Relaxed structures from a DFT study of these cases:
- an O vacancy with added 2 F near the interface of Si4O5N2 on Si(001)
- an O vacancy near the interface of Si4O5N2 on Si(001)

They can include metastable forms and reference structures, such as a clean host or a free molecule. Learned potentials proposed many of the starting structures, and made any amorphous part.

A periodic cell (F2H6N22O53Si154, charge +2), relaxed in r2SCAN:
237
Lattice="11.5491 0 0 0 11.5491 0 -0.5436 -0.5228 28.8671" pbc="T T T"
O 10.902 7.254 0.15
O 0.403 11.381 0.278
O 3.321 11.385 0.324
Si 4.354 7.483 0.38
Si 9.258 3.833 0.53
Si 4.957 11.383 0.546
Si 10.304 11.432 0.465
Si 5.16 3.094 0.558
Si 2.169 3.583 0.647
Si 9.466 7.452 0.986
Si 2.146 7.659 0.988
Si 1.844 11.404 1.103
F 5.713 4.67 1.271
O 5.494 7.193 1.552
Si 9.573 1.8 1.784
Si 9.585 9.581 1.929
Si 1.792 5.566 1.997
Si 5.487 1.565 2.199
Si 1.825 1.864 2.231
Si 9.392 5.52 2.204
Si 5.563 9.827 2.255
Si 1.796 9.476 2.364
Si 5.589 5.871 2.533
Si 7.625 1.748 3.267
Si 7.638 9.576 3.339
Si 11.343 1.872 3.412
Si 11.409 5.564 3.43
Si 11.334 9.475 3.526
Si 3.661 1.742 3.649
Si 3.561 5.571 3.595
Si 7.589 5.645 3.654
Si 3.716 9.486 3.66
Si 7.557 -0.087 4.779
Si 7.529 3.619 4.822
Si 11.371 7.512 4.816
Si 7.57 7.664 4.846
Si 11.361 11.461 4.785
Si 11.386 3.709 4.866
Si 3.698 7.522 4.945
Si 3.699 3.677 4.967
Si 3.68 11.407 5.004
Si 9.451 3.694 6.213
Si 1.722 7.551 6.227
Si 5.654 7.564 6.239
Si 9.48 7.573 6.223
Si 1.692 11.413 6.224
Si 5.664 11.414 6.219
Si 9.468 11.432 6.178
Si 1.738 3.681 6.264
Si 5.65 3.673 6.256
Si 1.745 1.759 7.606
Si 5.628 1.753 7.608
Si 9.458 1.773 7.585
Si 1.751 5.63 7.601
Si 5.656 5.625 7.592
Si 9.435 5.633 7.577
Si 1.713 9.491 7.562
Si 5.624 9.494 7.587
Si 9.472 9.514 7.563
Si 3.684 1.745 8.936
Si 3.699 5.635 8.941
Si 3.652 9.503 8.895
Si 7.549 9.498 8.937
Si 11.377 9.508 8.947
Si -0.168 1.751 8.96
Si 7.542 1.753 8.957
Si 7.545 5.634 8.977
Si 11.367 5.634 8.955
Si 3.663 -0.166 10.309
Si 7.529 -0.155 10.345
Si -0.165 3.68 10.295
Si 3.689 3.673 10.274
Si 7.525 3.678 10.289
Si -0.166 7.593 10.294
Si 3.664 7.6 10.274
Si 7.537 7.588 10.303
Si -0.16 -0.153 10.353
Si 9.445 3.635 11.623
Si 1.775 3.651 11.647
Si 5.601 3.683 11.642
Si 9.469 7.61 11.646
Si 5.587 7.664 11.627
Si 1.775 -0.166 11.719
Si 5.569 -0.158 11.682
Si 9.46 -0.152 11.705
Si 1.753 7.563 11.674
Si 9.485 5.61 12.845
Si 5.537 5.694 12.857
Si 5.563 1.76 13.033
Si 1.756 5.584 12.971
Si 1.752 1.759 13.082
Si 9.445 1.763 13.073
Si 1.808 9.463 13.1
Si 5.616 9.525 13.128
Si 9.45 9.496 13.092
Si 7.517 5.771 14.047
Si -0.215 5.434 14.256
Si 3.693 5.671 14.318
Si 7.48 1.723 14.394
Si -0.151 9.42 14.412
Si -0.182 1.708 14.456
Si 3.678 1.815 14.456
Si 3.714 9.461 14.543
Si 7.556 9.627 14.527
Si 7.321 3.857 15.292
Si -0.13 7.361 15.532
Si 7.523 7.547 15.593
Si -0.185 -0.238 15.82
Si 3.734 -0.101 15.832
Si -0.268 3.613 15.845
Si 3.608 3.809 15.76
Si 3.727 7.473 15.879
Si 7.619 -0.015 16.068
Si 9.06 3.854 16.754
Si 5.62 4.446 16.809
Si 9.478 7.081 16.776
Si 5.77 6.799 16.949
Si 1.677 6.88 16.935
Si 1.744 0.176 17.035
H 1.729 1.675 17.042
Si 1.694 4.375 17.071
Si 5.579 -0.046 17.325
N 9.273 5.426 17.408
Si 9.676 -0.043 17.484
O 8.299 2.755 17.785
O 1.359 7.847 18.231
O 5.359 10.107 18.221
N 5.649 1.343 18.436
O 6.04 3.955 18.353
N 9.758 7.629 18.414
O 10.237 1.111 18.537
O 6.26 6.98 18.508
O 9.46 10.23 18.463
Si 6.899 2.6 18.617
O 1.966 3.712 18.553
Si 9.682 6.001 18.945
Si 1.836 -0.056 19.37
Si 9.371 8.931 19.421
O 11.114 5.432 19.452
N 3.553 -0.106 19.621
O 3.404 8.662 19.57
Si 4.418 9.934 19.562
Si 1.796 8.371 19.691
Si 4.533 1.319 19.792
Si 7.115 7.062 19.884
Si 10.86 1.318 20.041
N 1.036 1.484 19.957
Si 1.908 3.037 20.03
N 7.784 8.66 20.015
O 7.397 2.323 20.123
N 8.459 5.917 20.118
N 1.174 9.988 20.059
N 3.474 2.528 20.563
O 1.337 7.097 20.679
O 7.547 -0.301 20.807
Si 0.428 5.696 20.807
O 10.354 9.018 20.763
O 5.399 9.7 20.827
O 10.599 -0.006 20.927
O 10.133 2.502 20.887
H 6.127 6.836 20.941
O 1.307 4.291 20.977
Si 7.005 9.745 21.067
Si 7.037 1.184 21.243
Si -0.12 10.183 21.178
N 5.356 1.161 21.353
Si 8.987 5.633 21.718
N 10.72 5.867 22.013
H 2.88 0.531 22.084
Si 3.86 1.621 22.058
O 8.608 4.15 22.234
Si 9.243 2.667 22.254
O 7.993 1.643 22.466
O 8.077 6.673 22.575
O 7.318 9.273 22.605
O 0.518 10.328 22.678
Si 7.222 7.82 23.307
O 5.628 7.452 23.385
O 10.187 2.449 23.544
O 3.908 2.063 23.635
H 1.246 4.755 23.691
Si 10.934 6.167 23.69
O 10.78 7.751 24.053
Si 1.004 10.862 24.148
H 7.014 4.417 24.341
N 0.837 5.474 24.275
O 2.521 -0.115 24.353
O 3.218 8.127 24.357
O 9.643 5.537 24.474
O 0.073 0.544 24.616
Si 4.694 7.547 24.694
Si 3.577 1.009 24.859
Si 10.504 1.662 24.908
N 7.823 7.747 24.919
N 0.876 9.473 25.148
N 7.086 4.968 25.187
O 4.935 0.244 25.314
Si 8.372 6.091 25.306
Si 10.902 8.744 25.328
O 4.577 6.072 25.401
O 9.796 9.91 25.419
O 9.222 0.924 25.576
Si 2.182 8.486 25.567
Si 1.317 5.53 25.921
N 5.37 8.636 25.857
O 11.026 2.764 25.964
Si 7.065 8.827 26.027
N 7.293 10.537 25.977
O 3.065 1.873 26.138
Si 5.709 5.186 26.17
O 1.814 7.043 26.224
Si 8.915 11.02 26.206
O 2.413 4.388 26.281
Si 5.97 -0.061 26.527
N 5.075 3.679 26.721
O 10.863 7.898 26.708
O 2.937 9.324 26.727
Si 3.379 3.27 26.916
N 8.835 6.152 26.945
N -0.016 5.243 26.991
O 6.609 1.327 27.078
Si 4.464 9.184 27.181
Si -0.435 3.609 27.321
Si 10.434 6.495 27.402
O 6.245 6.024 27.486
O 7.439 8.388 27.556
Si 6.103 2.709 27.738
N 5.096 10.671 27.823
O 9.217 11.017 27.812
Si 7.604 6.803 27.948
O 0.646 2.843 28.247
O 9.801 3.589 28.242
F 3.748 5.669 28.319
O 4.494 8.163 28.444
O 7.336 3.42 28.511
H 1.093 7.352 28.494
N 3.153 2.978 28.67

A periodic cell (F2H6N22O53Si154, charge +2), relaxed in r2SCAN:
237
Lattice="11.5491 0 0 0 11.5491 0 -0.5436 -0.5228 28.8671" pbc="T T T"
O 10.858 7.25 0.148
O 0.389 11.351 0.331
Si 4.229 7.646 0.428
O 3.303 11.312 0.357
Si 10.29 11.418 0.491
Si 2.227 3.591 0.621
Si 9.311 3.85 0.562
Si 4.96 11.265 0.594
Si 5.251 3.37 0.801
Si 2.015 7.715 0.945
Si 9.42 7.423 0.98
F 6.586 6.116 1.067
Si 1.842 11.378 1.131
O 5.17 7.957 1.725
Si 9.559 1.786 1.823
Si 1.824 5.59 1.979
Si 9.529 9.549 1.958
Si 5.514 1.502 2.1
Si 1.845 1.871 2.233
Si 5.798 5.217 2.176
Si 5.458 9.524 2.208
Si 9.403 5.504 2.262
Si 1.773 9.464 2.437
Si 7.599 1.659 3.275
Si 7.558 9.517 3.336
Si 11.362 1.86 3.407
Si 3.762 5.633 3.387
Si 11.452 5.551 3.411
Si 11.291 9.473 3.536
Si 3.726 1.736 3.598
Si 7.567 5.44 3.677
Si 3.684 9.56 3.739
Si 3.759 3.733 4.841
Si 7.537 7.546 4.768
Si 11.381 7.489 4.815
Si 7.559 11.374 4.779
Si 11.353 11.453 4.807
Si 7.594 3.486 4.883
Si 11.419 3.702 4.866
Si 3.73 7.505 4.87
Si 3.657 11.454 5.036
Si 5.659 3.642 6.226
Si 9.507 3.63 6.242
Si 1.812 3.687 6.198
Si 1.764 7.521 6.177
Si 5.655 7.531 6.202
Si 9.45 7.511 6.167
Si 1.681 11.429 6.243
Si 5.663 11.402 6.216
Si 9.452 11.405 6.184
Si 1.743 9.464 7.53
Si 9.476 9.458 7.524
Si 5.632 1.74 7.6
Si 9.491 1.726 7.61
Si 1.763 1.781 7.593
Si 1.771 5.614 7.569
Si 5.662 5.599 7.561
Si 9.453 5.597 7.559
Si 5.634 9.464 7.557
Si 3.696 1.728 8.929
Si 7.551 1.744 8.945
Si -0.162 5.612 8.929
Si 3.715 5.616 8.917
Si 7.555 5.615 8.949
Si -0.159 9.472 8.903
Si 3.672 9.479 8.877
Si 7.558 9.476 8.909
Si -0.137 1.742 8.962
Si -0.129 -0.185 10.318
Si 3.679 -0.185 10.293
Si 7.543 -0.173 10.316
Si -0.152 3.671 10.284
Si 3.696 3.661 10.257
Si 7.535 3.669 10.272
Si -0.144 7.569 10.266
Si 3.679 7.577 10.253
Si 7.549 7.567 10.273
Si 1.786 3.643 11.637
Si 9.457 3.629 11.607
Si 5.612 3.674 11.626
Si 5.604 7.648 11.61
Si 9.485 7.598 11.618
Si 1.789 -0.191 11.704
Si 5.589 -0.174 11.665
Si 9.483 -0.167 11.668
Si 1.768 7.55 11.658
Si 9.499 5.603 12.823
Si 5.543 5.682 12.842
Si 9.463 1.746 13.041
Si 5.577 1.753 13.012
Si 1.77 5.577 12.953
Si 1.765 1.743 13.058
Si 1.826 9.445 13.088
Si 5.631 9.512 13.108
Si 9.469 9.486 13.062
Si 7.535 5.764 14.036
Si -0.202 5.43 14.246
Si 3.702 5.667 14.313
Si -0.171 1.699 14.441
Si 7.502 1.713 14.378
Si 3.688 1.803 14.441
Si -0.141 9.413 14.401
Si 3.732 9.453 14.534
Si 7.576 9.62 14.509
Si 7.333 3.849 15.273
Si -0.111 7.355 15.521
Si 7.539 7.542 15.574
Si 3.62 3.8 15.743
Si -0.168 -0.244 15.805
Si 3.745 -0.107 15.82
Si -0.249 3.608 15.824
Si 3.744 7.47 15.874
Si 7.631 -0.021 16.053
Si 9.072 3.851 16.752
Si 5.634 4.442 16.796
Si 9.495 7.075 16.775
Si 5.791 6.798 16.944
Si 1.69 6.88 16.938
Si 1.756 0.17 17.034
H 1.733 1.669 17.021
Si 1.712 4.369 17.072
Si 5.587 -0.044 17.323
N 9.292 5.42 17.403
Si 9.696 -0.041 17.482
O 8.304 2.753 17.768
O 1.367 7.851 18.224
O 5.364 10.105 18.205
O 6.052 3.953 18.336
N 5.655 1.343 18.429
N 9.772 7.629 18.405
O 9.482 10.227 18.448
O 10.248 1.126 18.52
O 1.984 3.7 18.545
O 6.295 6.973 18.493
Si 6.906 2.595 18.611
Si 9.698 6.002 18.949
Si 1.847 -0.055 19.375
O 11.132 5.438 19.448
Si 9.387 8.933 19.419
N 3.564 -0.106 19.61
O 3.413 8.664 19.553
Si 4.428 9.934 19.554
Si 1.804 8.374 19.691
Si 4.542 1.319 19.799
Si 7.134 7.064 19.885
Si 10.866 1.326 20.036
N 1.044 1.484 19.951
Si 1.923 3.036 20.034
N 7.797 8.666 20.002
O 7.41 2.323 20.11
N 8.479 5.922 20.118
N 1.184 9.99 20.056
N 3.485 2.524 20.567
O 1.351 7.098 20.671
O 7.557 -0.297 20.786
Si 0.439 5.699 20.813
O 10.373 9.02 20.755
O 5.413 9.702 20.81
O 10.587 -0.011 20.887
O 10.147 2.506 20.89
H 6.13 6.837 20.923
O 1.323 4.295 20.966
Si 7.019 9.75 21.061
Si 7.052 1.185 21.238
Si -0.112 10.198 21.178
N 5.371 1.164 21.349
Si 9.005 5.647 21.729
N 10.742 5.871 22.022
H 2.912 0.521 22.088
Si 3.88 1.621 22.076
O 8.614 4.158 22.219
Si 9.253 2.679 22.261
O 8.006 1.647 22.456
O 8.088 6.7 22.552
O 7.33 9.285 22.594
O 0.525 10.403 22.663
O 5.628 7.459 23.338
Si 7.221 7.832 23.305
O 3.925 2.079 23.641
O 10.176 2.469 23.561
H 1.341 4.87 23.712
Si 10.946 6.184 23.709
O 10.749 7.771 24.036
Si 0.987 10.913 24.159
H 7.052 4.392 24.308
N 0.857 5.521 24.318
O 3.196 8.109 24.307
O 2.495 -0.042 24.368
O 9.643 5.547 24.46
O 0.038 0.573 24.642
Si 4.684 7.548 24.649
Si 3.565 1.065 24.904
Si 10.474 1.694 24.942
N 7.815 7.765 24.913
N 7.084 4.975 25.133
N 0.84 9.492 25.101
O 4.572 6.062 25.334
Si 8.363 6.099 25.294
Si 10.868 8.767 25.316
O 4.916 0.308 25.388
O 9.765 9.936 25.423
Si 2.171 8.533 25.513
O 9.193 0.952 25.605
N 5.357 8.673 25.776
O 10.973 2.809 25.99
Si 1.354 5.594 25.969
Si 7.041 8.858 26.019
N 7.264 10.581 26.019
O 3.032 1.967 26.142
Si 5.706 5.184 26.122
Si 8.89 11.042 26.231
O 1.833 7.121 26.256
O 2.47 4.491 26.38
Si 5.938 -0.022 26.616
O 2.927 9.497 26.562
O 10.84 7.912 26.69
N 5.098 3.705 26.766
N 8.831 6.151 26.929
Si 3.407 3.316 26.992
N 0.005 5.282 27.008
Si 4.416 9.224 27.08
O 6.511 1.347 27.263
Si -0.376 3.64 27.346
O 6.242 6.085 27.374
Si 10.419 6.509 27.4
O 7.43 8.403 27.541
N 5.075 10.625 27.842
O 9.227 11.026 27.832
Si 6.111 2.803 27.878
Si 7.586 6.81 27.921
O 0.776 2.855 28.161
O 4.305 8.068 28.179
O 7.488 3.46 28.424
O 9.965 3.615 28.398
H 0.887 7.55 28.517
N 3.228 3.009 28.734
F 3.866 5.63 28.767

A periodic cell (F2H6N22O53Si154), relaxed in r2SCAN:
237
Lattice="11.5491 0 0 0 11.5491 0 -0.5436 -0.5228 28.8671" pbc="T T T"
O 10.849 7.253 0.153
O 3.295 11.308 0.333
O 0.385 11.352 0.305
Si 4.214 7.651 0.433
Si 10.288 11.415 0.501
Si 2.216 3.601 0.637
Si 9.305 3.848 0.576
Si 4.946 11.263 0.607
Si 5.241 3.377 0.817
Si 9.413 7.43 0.998
Si 2.007 7.717 0.962
F 6.576 6.116 1.064
Si 1.835 11.382 1.126
O 5.168 7.961 1.715
Si 9.559 1.783 1.814
Si 1.812 5.591 1.975
Si 9.532 9.557 1.956
Si 5.501 1.501 2.097
Si 1.841 1.868 2.216
Si 5.785 5.221 2.182
Si 5.455 9.532 2.202
Si 9.392 5.503 2.261
Si 1.769 9.484 2.429
Si 7.593 1.66 3.272
Si 7.554 9.515 3.333
Si 11.359 1.86 3.407
Si 3.751 5.642 3.393
Si 11.442 5.558 3.419
Si 11.293 9.467 3.543
Si 3.715 1.742 3.6
Si 7.555 5.445 3.678
Si 3.684 9.563 3.736
Si 3.755 3.734 4.837
Si 7.529 7.549 4.768
Si 11.368 7.491 4.816
Si 7.55 11.376 4.772
Si 11.347 11.455 4.795
Si 7.585 3.486 4.879
Si 11.412 3.699 4.858
Si 3.719 7.514 4.867
Si 3.648 -0.089 5.027
Si 5.652 3.646 6.228
Si 9.498 3.632 6.241
Si 1.803 3.692 6.199
Si 1.754 7.523 6.181
Si 5.645 7.534 6.204
Si 9.442 7.51 6.173
Si 1.675 11.43 6.239
Si 5.653 11.403 6.213
Si 9.45 11.404 6.179
Si 1.728 9.469 7.527
Si 9.465 9.461 7.526
Si 5.627 1.739 7.598
Si 9.482 1.726 7.608
Si 1.754 1.782 7.589
Si 1.764 5.617 7.572
Si 5.66 5.602 7.564
Si 9.441 5.598 7.565
Si 5.623 9.467 7.558
Si 3.688 1.73 8.928
Si 7.543 1.746 8.949
Si 3.708 5.616 8.922
Si 11.379 5.612 8.934
Si -0.166 9.474 8.908
Si 3.657 9.483 8.876
Si 7.548 9.478 8.913
Si -0.145 1.745 8.964
Si 7.546 5.614 8.96
Si -0.141 -0.182 10.326
Si 3.667 -0.185 10.294
Si 7.533 -0.172 10.326
Si -0.162 3.671 10.294
Si 3.693 3.659 10.264
Si 7.529 3.667 10.284
Si -0.155 7.573 10.274
Si 3.67 7.582 10.258
Si 7.541 7.572 10.284
Si 1.78 3.642 11.64
Si 9.449 3.632 11.618
Si 5.603 3.674 11.635
Si 9.476 7.599 11.628
Si 5.592 7.651 11.614
Si 1.782 -0.188 11.707
Si 5.575 -0.171 11.669
Si 9.472 -0.162 11.68
Si 1.76 7.548 11.662
Si 9.49 5.605 12.84
Si 5.542 5.687 12.852
Si 5.569 1.749 13.023
Si 1.762 5.574 12.965
Si 1.755 1.745 13.069
Si 9.452 1.751 13.058
Si 1.816 9.447 13.094
Si 5.622 9.515 13.117
Si 9.46 9.488 13.075
Si 7.524 5.768 14.041
Si -0.208 5.431 14.252
Si 3.698 5.666 14.314
Si -0.178 1.703 14.446
Si 7.487 1.718 14.384
Si 3.681 1.806 14.446
Si -0.146 9.414 14.405
Si 3.722 9.453 14.538
Si 7.565 9.621 14.516
Si 7.332 3.854 15.287
Si -0.123 7.357 15.531
Si 7.533 7.544 15.588
Si -0.181 -0.242 15.814
Si 3.737 -0.105 15.826
Si -0.263 3.609 15.841
Si 3.613 3.803 15.755
Si 3.735 7.468 15.88
Si 7.623 -0.018 16.063
Si 9.066 3.856 16.754
Si 5.625 4.443 16.8
Si 9.487 7.081 16.777
Si 5.781 6.795 16.945
Si 1.684 6.878 16.936
Si 1.747 0.173 17.033
H 1.733 1.672 17.042
Si 1.701 4.371 17.07
Si 5.58 -0.043 17.321
N 9.282 5.427 17.415
Si 9.681 -0.038 17.478
O 8.3 2.759 17.786
O 1.364 7.844 18.235
O 5.357 10.109 18.219
O 6.039 3.955 18.35
N 5.649 1.343 18.44
N 9.767 7.634 18.416
O 10.239 1.126 18.528
O 6.278 6.977 18.503
O 9.475 10.236 18.464
Si 6.898 2.601 18.614
O 1.973 3.711 18.557
Si 9.691 6.007 18.951
Si 1.836 -0.052 19.369
Si 9.38 8.937 19.423
O 11.122 5.439 19.463
N 3.553 -0.102 19.623
O 3.404 8.668 19.573
Si 4.418 9.94 19.561
Si 1.795 8.376 19.694
Si 4.534 1.321 19.801
Si 7.127 7.066 19.885
Si 10.856 1.329 20.036
N 1.035 1.489 19.959
Si 1.912 3.04 20.036
N 7.79 8.67 20.01
O 7.397 2.329 20.12
N 8.473 5.927 20.125
N 1.173 9.992 20.06
N 3.475 2.527 20.574
O 1.342 7.103 20.685
O 7.547 -0.293 20.797
Si 0.431 5.702 20.822
O 10.361 9.026 20.767
O 5.404 9.707 20.821
O 10.579 -0.004 20.898
O 10.138 2.508 20.897
H 6.13 6.841 20.931
O 1.315 4.298 20.98
Si 7.01 9.752 21.066
Si 7.04 1.19 21.242
Si -0.12 10.203 21.18
N 5.36 1.166 21.356
Si 8.997 5.652 21.733
N 10.733 5.873 22.031
H 2.901 0.522 22.094
Si 3.868 1.623 22.079
O 8.606 4.162 22.225
Si 9.243 2.682 22.265
O 7.994 1.652 22.462
O 8.08 6.703 22.56
O 7.321 9.287 22.599
O 0.52 10.41 22.666
O 5.62 7.461 23.342
Si 7.212 7.835 23.312
O 3.913 2.084 23.642
O 10.164 2.471 23.567
H 1.319 4.862 23.719
Si 10.936 6.187 23.718
O 10.743 7.776 24.041
Si 0.979 10.92 24.163
H 7.045 4.4 24.313
N 0.848 5.524 24.321
O 3.188 8.11 24.305
O 2.485 -0.032 24.372
O 9.63 5.553 24.465
O 0.029 0.58 24.643
Si 4.678 7.551 24.657
Si 3.557 1.074 24.912
N 7.806 7.771 24.917
Si 10.464 1.699 24.951
N 7.074 4.983 25.138
N 0.831 9.497 25.101
O 4.566 6.064 25.336
Si 8.354 6.106 25.306
Si 10.86 8.772 25.323
O 4.908 0.314 25.387
O 9.757 9.942 25.423
Si 2.164 8.538 25.513
O 9.185 0.953 25.609
N 5.347 8.678 25.776
O 10.965 2.817 25.993
Si 1.345 5.597 25.976
Si 7.03 8.863 26.025
N 7.254 10.587 26.017
O 3.024 1.978 26.143
Si 5.698 5.186 26.134
Si 8.88 11.043 26.243
O 1.822 7.126 26.25
O 2.463 4.495 26.377
O 2.923 9.51 26.548
Si 5.927 -0.018 26.625
O 10.832 7.915 26.692
N 5.09 3.709 26.772
N 8.823 6.16 26.935
Si 3.398 3.323 27.011
N -0.005 5.287 27.007
Si 4.405 9.23 27.086
O 6.498 1.354 27.262
Si -0.383 3.643 27.357
O 6.238 6.095 27.374
Si 10.412 6.514 27.411
O 7.421 8.408 27.543
N 5.068 10.626 27.843
O 9.214 11.022 27.835
Si 6.101 2.807 27.897
Si 7.581 6.817 27.938
O 0.776 2.863 28.159
O 4.279 8.06 28.163
O 7.486 3.46 28.422
O 9.953 3.62 28.395
H 0.889 7.532 28.524
N 3.22 3.016 28.737
F 3.855 5.639 28.755

A periodic cell (F2H6N22O53Si154), relaxed in r2SCAN:
237
Lattice="11.5491 0 0 0 11.5491 0 -0.5436 -0.5228 28.8671" pbc="T T T"
O 10.895 7.319 0.134
O 0.408 11.316 0.281
O 3.318 11.262 0.33
Si 4.38 7.571 0.473
Si 10.314 11.413 0.487
Si 2.201 3.57 0.627
Si 9.302 3.845 0.557
Si 4.971 11.239 0.609
Si 5.201 3.399 0.738
Si 9.463 7.46 0.993
Si 2.144 7.631 1.004
Si 1.854 11.339 1.11
O 5.501 7.867 1.625
Si 9.581 1.779 1.799
Si 1.779 5.54 2.001
Si 9.557 9.575 1.964
Si 5.491 1.503 2.069
Si 1.843 1.825 2.203
Si 9.418 5.526 2.216
Si 5.548 9.468 2.181
Si 1.798 9.437 2.407
Si 5.567 4.984 2.481
Si 7.626 1.686 3.263
Si 11.368 1.855 3.401
Si 11.42 5.553 3.438
Si 7.598 9.568 3.36
F 5.654 3.62 3.454
Si 11.325 9.454 3.536
Si 3.685 1.698 3.612
Si 3.563 5.584 3.557
Si 7.569 5.612 3.574
Si 3.727 9.492 3.69
Si 7.604 3.599 4.84
Si 11.364 7.492 4.828
Si 7.547 7.618 4.781
Si 7.572 11.425 4.78
Si 11.365 11.448 4.788
Si 11.401 3.689 4.87
Si 3.689 7.508 4.913
Si 3.664 3.653 4.964
Si 3.666 11.394 4.997
Si 9.489 3.67 6.237
Si 1.73 7.527 6.22
Si 5.647 7.532 6.21
Si 9.447 7.528 6.194
Si 1.694 11.407 6.229
Si 5.661 11.411 6.208
Si 9.468 11.416 6.181
Si 1.736 3.665 6.278
Si 5.661 3.658 6.258
Si 9.466 9.479 7.54
Si 1.734 1.742 7.617
Si 5.631 1.743 7.608
Si 9.474 1.746 7.598
Si 1.744 5.617 7.605
Si 5.656 5.608 7.587
Si 9.446 5.615 7.582
Si 1.713 9.473 7.551
Si 5.623 9.474 7.555
Si 3.685 1.732 8.932
Si 3.701 5.625 8.937
Si 3.657 9.488 8.88
Si 7.544 9.482 8.919
Si 11.372 9.484 8.932
Si -0.166 1.733 8.978
Si 7.545 1.739 8.955
Si 7.546 5.62 8.971
Si 11.369 5.627 8.966
Si 3.664 -0.181 10.299
Si 7.53 -0.173 10.335
Si -0.165 3.669 10.3
Si 3.689 3.661 10.268
Si 7.527 3.665 10.285
Si -0.163 7.585 10.298
Si 3.664 7.591 10.267
Si 7.539 7.577 10.293
Si -0.161 -0.179 10.351
Si 1.777 3.644 11.645
Si 9.444 3.63 11.623
Si 5.601 3.675 11.636
Si 9.468 7.605 11.643
Si 5.588 7.656 11.618
Si 1.777 -0.183 11.712
Si 5.57 -0.168 11.674
Si 9.459 -0.166 11.701
Si 1.757 7.557 11.673
Si 9.484 5.604 12.843
Si 5.539 5.689 12.851
Si 5.565 1.752 13.025
Si 1.759 5.577 12.968
Si 1.752 1.749 13.074
Si 9.445 1.754 13.067
Si 1.811 9.454 13.1
Si 5.618 9.518 13.122
Si 9.45 9.488 13.092
Si 7.518 5.769 14.043
Si -0.213 5.433 14.252
Si 3.696 5.668 14.314
Si -0.182 1.705 14.448
Si 7.48 1.722 14.389
Si 3.678 1.809 14.448
Si -0.149 9.416 14.41
Si 3.718 9.456 14.541
Si 7.556 9.622 14.525
Si 7.324 3.856 15.289
Si -0.128 7.358 15.53
Si 7.525 7.544 15.591
Si -0.184 -0.24 15.815
Si 3.736 -0.103 15.826
Si -0.267 3.611 15.839
Si 3.61 3.805 15.755
Si 3.731 7.469 15.879
Si 7.619 -0.016 16.063
Si 9.063 3.859 16.75
Si 5.62 4.445 16.803
Si 9.482 7.083 16.773
Si 5.774 6.796 16.948
Si 1.68 6.879 16.932
Si 1.746 0.178 17.029
H 1.73 1.677 17.038
Si 1.697 4.373 17.065
Si 5.579 -0.042 17.318
N 9.278 5.429 17.412
Si 9.677 -0.037 17.475
O 8.299 2.761 17.783
O 1.361 7.847 18.23
O 5.358 10.111 18.219
N 5.648 1.347 18.432
O 6.037 3.958 18.352
N 9.764 7.636 18.413
O 10.239 1.129 18.521
O 6.268 6.977 18.508
O 9.468 10.239 18.462
Si 6.897 2.603 18.61
O 1.97 3.715 18.552
Si 9.689 6.008 18.946
Si 1.836 -0.049 19.362
Si 9.376 8.938 19.419
O 11.122 5.44 19.454
N 3.552 -0.1 19.618
O 3.402 8.671 19.569
Si 4.417 9.941 19.558
Si 1.793 8.378 19.689
Si 4.534 1.323 19.791
Si 7.123 7.065 19.883
Si 10.855 1.333 20.028
N 1.034 1.492 19.955
Si 1.913 3.043 20.03
N 7.786 8.668 20.008
O 7.4 2.327 20.114
N 8.47 5.925 20.119
N 1.171 9.995 20.05
N 3.477 2.532 20.563
O 1.341 7.105 20.679
O 7.547 -0.296 20.794
Si 0.431 5.703 20.812
O 10.357 9.03 20.762
O 5.401 9.707 20.82
O 10.576 0 20.889
O 10.136 2.513 20.887
H 6.132 6.838 20.935
O 1.315 4.299 20.975
Si 7.007 9.751 21.063
Si 7.04 1.189 21.235
Si -0.123 10.207 21.169
N 5.36 1.165 21.344
Si 8.996 5.65 21.725
N 10.731 5.873 22.019
H 2.893 0.535 22.081
Si 3.87 1.626 22.065
O 8.605 4.163 22.224
Si 9.242 2.681 22.256
O 7.993 1.651 22.456
O 8.089 6.703 22.559
O 7.319 9.287 22.598
O 0.519 10.418 22.652
O 5.633 7.447 23.345
Si 7.221 7.834 23.309
O 3.933 2.078 23.63
O 10.168 2.467 23.553
H 1.293 4.836 23.706
Si 10.938 6.195 23.7
O 10.75 7.784 24.019
Si 0.989 10.925 24.143
O 2.5 -0.041 24.345
H 7.048 4.42 24.328
N 0.85 5.528 24.296
O 3.205 8.106 24.293
O 9.641 5.562 24.463
O 0.047 0.588 24.633
Si 4.69 7.55 24.657
Si 3.568 1.064 24.892
Si 10.476 1.702 24.938
N 7.818 7.777 24.916
N 0.845 9.502 25.078
N 7.093 4.994 25.159
Si 8.371 6.118 25.308
Si 10.873 8.781 25.298
O 4.911 0.305 25.389
O 4.587 6.077 25.364
O 9.769 9.95 25.401
Si 2.175 8.542 25.493
O 9.201 0.957 25.606
N 5.357 8.672 25.778
Si 1.344 5.602 25.949
O 10.981 2.829 25.967
Si 7.037 8.864 26.024
N 7.266 10.584 26.011
O 3.013 1.974 26.108
Si 5.715 5.189 26.152
O 1.821 7.129 26.219
Si 8.893 11.044 26.232
O 2.464 4.501 26.34
O 2.933 9.508 26.533
Si 5.932 -0.035 26.623
N 5.09 3.698 26.729
O 10.855 7.929 26.669
N 8.844 6.181 26.937
Si 3.391 3.321 26.962
N 0.002 5.293 26.993
Si 4.405 9.208 27.089
O 6.503 1.342 27.256
Si -0.395 3.653 27.338
O 6.261 6.049 27.44
Si 10.438 6.537 27.399
O 7.413 8.402 27.544
N 5.084 10.596 27.84
O 9.231 11.012 27.823
Si 6.09 2.798 27.867
Si 7.603 6.82 27.946
O 4.237 8.021 28.144
O 0.723 2.853 28.175
O 9.906 3.645 28.335
O 7.451 3.462 28.442
H 1.09 7.372 28.518
N 3.184 3.025 28.679
F 4.093 5.568 28.816
